Calculated properties

Calculations on Si solutes at the symmetric Σ3 (111)[1-10] tilt boundary in bcc W (interstitial site, solute coverage 1.44 atoms/nm²) with PBEsol + spin-orbit coupling + Landauer transport (remark: the same calculation in r2SCAN missed its lab check on pure metals' clean boundaries; the functionals differ widely on the added resistance; may not be converged) yield a solute contribution to the specific grain boundary resistance of -0.13 fΩ m², an area-specific resistance of 1.31 fΩ m², an average electron reflection coefficient of 50.9 % and an area-normalised Landauer conductance, G/A of 0.3881 ×10¹⁵ S/m².